| compound | case | theory | remark | result |
|---|---|---|---|---|
| aqueous cleavage of the Si-O bond of Si(OH)2F-OH by two HF | associative reaction path, 1 M etchant as a preformed complex, 3 added explicit waters | ωB97M-V/C-PCM//B3LYP-D4 | this method missed its lab check | Δ‡G at 25 °C (greatest increase from the reactants or any preceding local minimum) 53.1 kJ mol⁻¹; log10(k<sub>Eyring</sub>/s⁻¹) per bond at 25 °C with 1 mol/L pre-associated etchant 3.5 |
| the aqueous cleavage of the Si-C bond of Si(OSiH3)2(OH)-CH3 (a cluster model of a low-k organosilicate) by two HF | 3 further explicit waters, etchant at 1 mol/L, its parts already together, associative path | ωB97M-V/SMD//B3LYP-D4 | this method missed its lab check | Δ‡G at 25 °C (greatest increase from the reactants or any preceding local minimum) 175.2 kJ mol⁻¹; log10(k<sub>Eyring</sub>/s⁻¹) per bond at 25 °C with 1 mol/L pre-associated etchant -17.9 |
| the aqueous cleavage of the Si-C bond of Si(OSiH3)2(OH)-CH3 (a cluster model of a low-k organosilicate) by water | 3 further explicit waters, in pure water, an alternative to the lowest path found, dissociative path | PBE0-D3(BJ)/SMD//B3LYP-D4 | this method missed its lab check; rough, as a constrained structure stands in for a saddle | Δ‡G at 25 °C (greatest increase from the reactants or any preceding local minimum) 200.1 kJ mol⁻¹ |
| Si–O bond cleavage in Si(OH)F<sub>2</sub>-OSiH<sub>3</sub> (a cluster model of SiO<sub>2</sub>) by OH⁻ in aqueous solution | no extra explicit waters, [etchant] = 1 mol/L, by an associative mechanism | r2SCAN-D4/SMD//B3LYP-D4 | this method missed its lab check; with so few waters the barrier may be far off | Δ‡G at 25 °C (greatest increase from the reactants or any preceding local minimum) 69.9 kJ mol⁻¹; log10 of the reaction rate per bond in 1/s from the Eyring equation at 25 °C with 1 M etchant 0.6 |
| the aqueous cleavage of the Si-Si bond of SiH2(SiH3)-SiH3 (a cluster model of silicon) by F⁻ | 6 further explicit waters, etchant at 1 mol/L, an alternative to the lowest path found, associative path | ωB97M-V/C-PCM//B3LYP-D4 | this method missed its lab check; rough, as a constrained structure stands in for a saddle | Δ‡G at 25 °C (greatest increase from the reactants or any preceding local minimum) 101.7 kJ mol⁻¹ |
| Si–Si oxidation reaction between the HO<sub>2</sub>⁻ anion and the SiH<sub>2</sub>(OH)–SiF<sub>3</sub> molecular cluster model of silicon in water | 3 extra explicit H2O, [etchant] = 1 M, multistep oxidation pathway | ωB97M-V/C-PCM//B3LYP-D4 | this method missed its lab check; counts from a minimum that may not be reached | Gibbs free energy of activation ΔG‡ at 25 °C for the greatest climb from the reactants or any previously reached minimum (whether or not on the path) 68.1 kJ mol⁻¹; log10 of the reaction rate per bond in 1/s from the Eyring equation at 25 °C with 1 M etchant 0.9 |
| HF<sub>2</sub>⁻ attack in water that cleaves the Ge–O bond of Ge(OH)<sub>3</sub>-OSiH<sub>3</sub> (a molecular model of SiGe oxide) | etchant 1 mol dm⁻³, 1 additional explicit solvent water, associative mechanism | ωB97M-V/C-PCM//B3LYP-D4 | this method missed its lab check; with so few waters the barrier may be far off | Δ‡G at 25 °C (greatest increase from the reactants or any preceding local minimum) 19.7 kJ mol⁻¹; log10 of the reaction rate per bond in 1/s from the Eyring equation at 25 °C with 1 M etchant 9.3 |
| aqueous OH⁻ attack on the Sn-O bond joining Sn(CH<sub>3</sub>)<sub>2</sub>(OH) and OSn(OH)<sub>2</sub>CH<sub>3</sub> in a tin-oxo resist cluster model | extra explicit H2O: 3, etchant: 1 mol/L, reaction type: hydrolysis | ωB97M-V/C-PCM//B3LYP-D4 | this method missed its lab check; rough, as its top isn't a saddle; the metal has fewer neighbors than in many solids, so may react far more easily than its film; the metal may hold too few waters; ωB97M-V's barriers on metals are below measured ones; forms with a further bridge, which can be much lower, were left out | Δ‡G at 25 °C (greatest increase from the reactants or any preceding local minimum) 18.6 kJ mol⁻¹; log10 of the reaction rate per bond in 1/s from the Eyring equation at 25 °C with 1 M etchant 9.5 |
| OH⁻-mediated Nb–O bond scission in the Nb2O5 model cluster NbO(OH)2-ONbO(OH)2 in water | 3 further explicit waters, etchant at 1 mol/L, hydrolysis | PBE0-D3(BJ)/SMD//B3LYP-D4 | this method missed its lab check; rough, as its top isn't a saddle; the metal has fewer neighbors than in many solids, so may react far more easily than its film; the metal may hold too few waters; ωB97M-V's barriers on metals are below measured ones; forms with a further bridge, which can be much lower, were left out | Δ‡G at 25 °C (greatest increase from the reactants or any preceding local minimum) 31.4 kJ mol⁻¹; log10 of the reaction rate per bond in 1/s from the Eyring equation at 25 °C with 1 M etchant 7.3 |
| Sn–O bond cleavage in Sn(OH)<sub>3</sub>-OSn(OH)<sub>3</sub> (a cluster model of SnO<sub>2</sub>) by HF<sub>2</sub>⁻ in aqueous solution | alternative path (not the lowest found) with the incoming ligand adding to the metal first, 6 extra explicit waters, 1 M etchant | PBE0-D3(BJ)/SMD//B3LYP-D4 | this method missed its lab check; the metal has fewer neighbors than in many solids, so may react far more easily than its film; the metal may hold too few waters; ωB97M-V's barriers on metals are below measured ones; forms with a further bridge, which can be much lower, were left out | Δ‡G at 25 °C (greatest increase from the reactants or any preceding local minimum) 60.0 kJ mol⁻¹ |
| breaking of the Ge-Si bond in a cluster model of SiGe, Ge(SiH<sub>3</sub>)(OH)F-SiH<sub>3</sub>, on reaction with HF in the aqueous phase | explicit solvation by 3 further H2O, 1 mol dm⁻³ etchant, associative mechanism as an alternative to the lowest route found | r2SCAN-D4/SMD//B3LYP-D4 | this method missed its lab check; ωB97M-V's barriers for Ge and SiGe are far above those from measured etch rates | Δ‡G at 25 °C (greatest increase from the reactants or any preceding local minimum) 151.8 kJ mol⁻¹ |
| Ga–O bond cleavage in the Ga silicate cluster model [Ga(OH)<sub>3</sub>-OSi(OH)<sub>3</sub>]⁻ by HF<sub>2</sub>⁻ in aqueous solution | plus 3 explicit H2O, etchant conc. 1 M, route beginning with attachment of the incoming group to the metal | LC-ωPBE-D3(BJ)/SMD//B3LYP-D4 | this method missed its lab check; continuum solvation is poor at so high a charge; the metal has fewer neighbors than in many solids, so may react far more easily than its film; the metal may hold too few waters; ωB97M-V's barriers on metals are below measured ones; forms with a further bridge, which can be much lower, were left out | Δ‡G at 25 °C (greatest increase from the reactants or any preceding local minimum) 37.5 kJ mol⁻¹; log10 of the reaction rate per bond in 1/s from the Eyring equation at 25 °C with 1 M etchant 6.2 |
| aqueous Si-H bond oxidation with AcOOH as the oxidant in the SiH(GeH<sub>3</sub>)(OH)-H cluster used to model SiGe | +3 explicit H2O, 1 M etchant, 1-step oxidation, alternative to the lowest route found | r2SCAN-D4/SMD//B3LYP-D4 | this method missed its lab check | Δ‡G at 25 °C (greatest increase from the reactants or any preceding local minimum) 66.6 kJ mol⁻¹ |
| Si–H bond-breaking reaction of the model silicon cluster Si(SiH<sub>3</sub>)<sub>3</sub>-H with OH⁻ in water | explicit solvation by 6 further H2O, 1 mol dm⁻³ etchant, associative mechanism as an alternative to the lowest route found | ωB97M-V/SMD//B3LYP-D4 | this method missed its lab check | Δ‡G at 25 °C (greatest increase from the reactants or any preceding local minimum) 81.4 kJ mol⁻¹ |
| aqueous Si-H bond oxidation with AcOOH as the oxidant in the SiH<sub>2</sub>(GeH<sub>3</sub>)-H cluster used to model SiGe | +3 explicit H2O, 1 M etchant, 1-step oxidation, alternative to the lowest route found | ωB97M-V/C-PCM//B3LYP-D4 | this method missed its lab check | Δ‡G at 25 °C (greatest increase from the reactants or any preceding local minimum) 146.4 kJ mol⁻¹ |
| aqueous-phase Si–Si bond scission by water (aided by NH<sub>3</sub>) in the Si(SiH<sub>3</sub>)<sub>3</sub>-SiH<sub>3</sub> cluster model of Si | explicit solvation by 3 further H2O, 1 mol dm⁻³ etchant, associative mechanism as an alternative to the lowest route found | ωB97M-V/C-PCM//B3LYP-D4 | this method missed its lab check | Δ‡G at 25 °C (greatest increase from the reactants or any preceding local minimum) 114.4 kJ mol⁻¹ |